Calculated properties

With r2SCAN meta-GGA, we obtain for SrZn11 (I41/amd, No. 141) an imaginary part of the dielectric constant due to interband transitions at 3 eV of 14 and an imaginary part of the dielectric constant due to interband transitions at 5 eV of 3.3. Calculations on Al3IrTa2 (P63/mmc, No. 194) with r2SCAN meta-GGA yield a mean atomic volume of 15.2 Å^3/atom. With r2SCAN meta-GGA, we obtain for AuCTaTi2 (P4/mmm, No. 123) an ωp of 2.90 eV, an RMS Fermi velocity of 2.41 ×10⁵ m/s, a product of resistivity and mean free path of 16.6 ×10⁻¹⁶ Ω m², an ωp,min of 2.62 eV, a maximum plasma frequency of 3.39 eV and a resistivity–mean free path product along the best axis of 12.9 ×10⁻¹⁶ Ω m². Calculations on the 119Sn Mössbauer spectrum of Sc4Hf2Sn3C3 (C2/c) with r2SCAN meta-GGA yield an average isomer shift relative to CaSnO3 or SnO2 of 2.15 mm/s.